Compound	Case	Theory	Remark	Result
reaction Al(CH3CH(CH2)CH3)3* → Al(CH3CH(CH2)CH3)2* + CH3CH(CH2)CH3* on Al/Sc-terminated Al3Sc(111) precovered with 2.0 acac per nm²	2.03 nm² cell, acac: acetylacetonate	rev-vdW-DF2	the layer rearranges into a higher form than its reference, and a lower one may exist	aluminum-carbon distance in the activated complex (bond being broken) 2.63 Å; ν_imag of the transition state (magnitude, slab frozen) 118 cm-1; q_ads(TS), net Bader charge -0.86 e; zero-point energy correction to the forward activation energy -0.02 eV
reaction AlH2(Cp)* → AlH2* + (Cp)* on Al/Cu-terminated η2-CuAl(001) (axes b < c < a)	-	rev-vdW-DF2	the saddle has no imaginary mode on a rigid slab	aluminum-carbon distance in the activated complex (bond being broken) 2.21 Å; q_ads(TS), net Bader charge -0.82 e; zero-point energy correction to the forward activation energy -0.05 eV